Computed values

- AlIn2P2As in #156, +1.6% (0001) biaxial strain: GFN1-xTB (tight binding) energy relative to the unstrained cell 4.281 meV/atom, mean in-plane stress, positive in tension 1.702 GPa
- niobium diphosphide in #12, +3% (001) biaxial strain: PET-MAD-S 1.6+D3(BJ) (machine-learned potential) energy relative to the unstrained cell 21.31 meV/atom, mean in-plane stress, positive in tension 6.650 GPa
- thallium arsenic selenide in #160, uniaxially strained by +2.25% along [1-100], zero transverse strain: PET-OMAD-S (machine-learned potential) energy relative to the unstrained cell 1.040 meV/atom, uniaxial stress, positive in tension 0.511 GPa
- ZnHg2Cd3Te6 in #8, +1.5% (001) biaxial strain: r²SCAN energy relative to the unstrained cell 3.119 meV/atom, mean in-plane stress, positive in tension 1.040 GPa
- La3MgO in #221, uniaxial strain ∥ [001]: +2%: MACE-MPA-0 (machine-learned potential) energy relative to the unstrained cell 1.983 meV/atom, uniaxial stress, positive in tension 1.194 GPa
- CSi5 in #21, +1.5% (010) biaxial strain: r²SCAN energy relative to the unstrained cell 5.171 meV/atom, mean in-plane stress, positive in tension 3.333 GPa
- vacancy-ordered double perovskite rubidium hexachloroplatinate in #225, ε_biax = +1% in the (001) plane, all other strains zero: r²SCAN energy relative to the unstrained cell 0.568 meV/atom, mean in-plane stress, positive in tension 0.318 GPa
- manganese mononitride in #139, ε_biax = +2% in the (100) plane, all other strains zero: PET-OMat-S (machine-learned potential) energy relative to the unstrained cell 5.308 meV/atom, mean in-plane stress, positive in tension 4.017 GPa
- SrAgAl3Ga3 in P4mm, -1.5% biaxial strain in the (100) plane, other dimensions held: PET-OMAD-S (machine-learned potential) energy relative to the unstrained cell 4.238 meV/atom, mean in-plane stress, positive in tension -2.394 GPa
- ZnFe4Ti in #216, +0.8% (110) biaxial strain: PET-OMat-S (machine-learned potential) energy relative to the unstrained cell 1.452 meV/atom, mean in-plane stress, positive in tension 2.332 GPa
- Cu2Ni5Ti in #139, +1.6% (001) biaxial strain: MACE-MPA-0 (machine-learned potential) energy relative to the unstrained cell 3.156 meV/atom, mean in-plane stress, positive in tension 2.677 GPa
- Sn2Cu3Pd4 in #12, ε_biax = +2% in the (100) plane, all other strains zero: r²SCAN (remark: doubtful) energy relative to the unstrained cell 12.15 meV/atom
- RaCrS2 in P4/nmm, +1.5% biaxial strain in the (001) plane: DFT-LDA energy relative to the unstrained cell 5.517 meV/atom, mean in-plane stress, positive in tension 2.485 GPa
- Ni7PdSi8 in #8, -1% (010) biaxial strain: MACE-MPA-0 (machine-learned potential) energy relative to the unstrained cell 0.948 meV/atom, mean in-plane stress, positive in tension -1.194 GPa
- ZrCo2Si2 in #139, +3% (100) biaxial strain: r²SCAN (remark: doubtful) energy relative to the unstrained cell 25.98 meV/atom
- BC8 silicon, uniaxially strained by +3.6% along [001], zero transverse strain: GFN1-xTB (tight binding) energy relative to the unstrained cell 10.46 meV/atom, uniaxial stress, positive in tension 4.370 GPa